zinc-blende CdSe, (111) in-plane biaxial strain of -1.5%
functional: PBEsol on HSE06 bands + spin-orbit coupling
directionally averaged electron mobility at room temperature: 793.6 cm²/(V s)
mean electron mobility in the plane of strain at room temperature: 785.4 cm²/(V s)
out-of-plane electron mobility at room temperature under in-plane strain: 810.0 cm²/(V s)
μ_h (300 K, directional average): 65.14 cm²/(V s)
mean mobility of holes parallel to the strained plane at room temperature: 80.93 cm²/(V s)
μ_p normal to the strained plane at room temperature: 33.56 cm²/(V s)
measured: unstrained CdSe (zincblende, F-43m): hole mobility = 10 cm²/(V s) (intrinsic); unstrained CdSe (β, F-43m): electron mobility = 500 cm²/(V s) (single crystal, 300 K, largest measured, nearly pure)

Sr₂CdSi (Amm2, orthorhombic), cell parameters taken from Sr₂InSi
functional: r²SCAN
remark: doubtful
ρ(300 K): 124.2 μΩ·cm

GdCuO₂ (P6₃/mmc, hexagonal), under 4.5 GPa pressure
functional: HSE06+SOC
net spin moment: 1.74 μ_B/atom

AgMnInS3 (P1), +2% biaxial strain in the (001) plane
functional: SevenNet-l3i5 (machine-learned potential)
highest Gamma-point phonon wavenumber of the calculated cell: 300.8 1/cm
strain energy E_s: 4.601 meV per atom
⟨σ_∥⟩ (tension positive): 1.540 GPa

Ta₈CuRuRh₂ (I4/mmm, tetragonal)
functional: r²SCAN
mean atomic volume: 16.5 Å^3/atom

La₂Co₂RhNi (C2/m, monoclinic)
functional: r²SCAN
remark: doubtful: it relaxed to a cell whose proportions differ from the given one's by over 8%
N(E) within ~0.4 eV of E_F: 0.703 states/eV per atom
spin polarization near the Fermi level: -29.99 %
highest Gamma-point phonon wavenumber of the calculated cell: 236.9 1/cm
largest on-site spin moment: 1.595 μB
ΔE_mix vs. R3̄m La₂Rh₃Ni and R3̄m La₂Co₃Ni: 7.587 meV per atom

Os3Al (Fm-3m)
functional: HSE06
computed VBM–CBM gap: 0.00 eV

Ba₂SeH₂ (I4/mmm, tetragonal)
functional: AFQMC
energy of cohesion: 3.509 eV per atom